DFT results

| compound | system | theory | remark | C-O distance in the transition state (breaking bond) [Å] | magnitude of the transition state's imaginary frequency (rigid slab) [cm-1] | net Bader charge on the adsorbate in the transition state [e] | zero-point correction to the forward barrier [eV] |
|---|---|---|---|---|---|---|---|
| elementary step CH2OH* + * → CH2* + OH* on Ir(111) | - | rev-vdW-DF2 | further bonds break past the saddle | 2.77 | 110 | -0.39 | -0.15 |
| the reaction CO* → C* + O* on Al/Ni-terminated NiAl(110) precovered with 4.3 CO per nm² | 0.94 nm² cell | rev-vdW-DF2 | - | 1.76 | 445 | -2.25 | -0.06 |
| COOH(a) → CO(a) + OH(a), θ-CuAl2(001), Al termination | - | rev-vdW-DF2 | - | 1.74 | 205 | -2.26 | -0.08 |
| the reaction cyclo[C(CH2CH3)CH(O)CHCHCHCH]* → PhEt* + O* on Ru(10-15) | PhEt: ethylbenzene | rev-vdW-DF2 | - | 1.74 | 334 | -0.88 | -0.02 |
| CCO(a) → C2(a) + O(a) on the Rh(211) facet | - | rev-vdW-DF2 | - | 2.06 | 360 | -1.16 | -0.04 |
| the reaction CO* → C* + O* on N/Ti-terminated TiN(100) | - | rev-vdW-DF2 | - | 1.95 | 323 | -0.67 | -0.04 |
| CH3C(O)CHC(CH2)O(a) → CH3C(O)CHCCH2(a) + O(a) on the Mo(321) facet | - | rev-vdW-DF2 | - | 1.91 | 450 | -1.90 | -0.05 |
| the reaction CH3O* → CH3* + O* on Co/Si-terminated CoSi(100) | - | rev-vdW-DF2 | - | 1.89 | 625 | -0.97 | -0.11 |
| the reaction CH3CH(CH3)NCH(O)CHNCH(CH3)CH3* → iPr-dad* + O* on Ni(111) | iPr-dad: 1,4-diisopropyl-1,4-diazabutadiene | rev-vdW-DF2 | - | 1.73 | 385 | -1.27 | -0.05 |
| CH3NCH2O(a) → CH3NCH2(a) + O(a) on the Cu(111) facet | - | rev-vdW-DF2 | - | 1.74 | 354 | -0.97 | -0.07 |
| CH3O_ads → CH3_ads + O_ads on silicon-terminated NiSi2(111) | - | rev-vdW-DF2 | - | 2.13 | 514 | -1.15 | -0.12 |
| the reaction COH* → OH* + C* on Si-terminated C49-TiSi2(021) (axes a < c < b) | - | rev-vdW-DF2 | - | 1.71 | 262 | -2.17 | -0.02 |